transition-state theory on rev-vdW-DF2//r2SCAN+rVV10 gives the reaction C3H9Si* + H2O → C3H10OSi + H* at a full inhibitor layer of (dimethylamino)trimethylsilane (bound by SiMe3(NMe2) + H* → SiC3H9* + C2H7N; 0.7 per nm²) on methylated a-SiO2 (SiOCH model) with 2.8 Si-CH3 and 1.4 OH per nm² (1.45 nm² cell, gas at 10 Pa) (remark: r2SCAN+rVV10 missed its lab check on layers' densities and losses; one patch of a glass that a learned potential made; the slab may have a lower form) a log10 of the site-normalized net reaction rate in s⁻¹ at 150 °C, with competing channels neglected of -13.5, a log10 of the site-normalized net reaction rate in s⁻¹ at 250 °C, with competing channels neglected of -10.9, a log10 of the site-normalized net reaction rate in s⁻¹ at 350 °C, with competing channels neglected of -9.2 and a log10 of the site-normalized net reaction rate in s⁻¹ at 450 °C, with competing channels neglected of -7.9.